First-principles data

compound, system, theory, remark, result
AlMe2Cl adsorbed on β-Si3N4(0001) with 6.0 Si-H and 6.0 NH per nm², "not dissociated, surface concentration 0.67E14 cm-2", CCSD(T)-corrected RPA+rSE//r²SCAN+rVV10, "not checked against measurements; counts from the monomer, though the vapour can be largely dimers", adsorption energy (negative if bound) -1.08 eV
gaseous Hf(NMe2)3(O2CH), -, PBE0-D3(BJ), -, shortest Hf-N distance (centre to ligand) 2.010 Å; longest Hf-N distance (centre to ligand) 2.028 Å; shortest Hf-O distance (centre to ligand) 2.247 Å; longest Hf-O distance (centre to ligand) 2.310 Å; intrinsic atomic orbital charge on the central Hf 1.43 e; Bader charge on the central Hf 2.50 e
amorphous oxide of In and Ga in the atomic ratio 3:1, "O atom (bonded to 3 In; to 4 In without the defect; 1.92 Å from the defect) at interstitial H (charge -1; as a hydroxyl; nearest metals In at 2.6 Å, In at 2.6 Å, In at 2.6 Å, In at 2.8 Å and In at 3.1 Å)", DFT (r2SCAN), "not checked against measurements; a learned potential made the glass; it may ionize in a larger cell; metals trap two of the electrons, and in HSE06 such forms are almost never as stable as charge +1; includes a lasting rearrangement of the glass; without the cell's charged background, about 0.2 eV higher per unit of positive charge; with the core hole its sign may differ", initial-state O 1s binding-energy shift (relative to its element's mean in the defect-free film) -0.18 eV; initial-state O 1s binding-energy shift (relative to the same atom without the defect) -0.59 eV
removal of one fluorine atom from an isolated NiHF molecule to leave NiH, -, CCSD(T)//ωB97X-D3(BJ), not checked against measurements, bond dissociation energy at 0 K 4.38 eV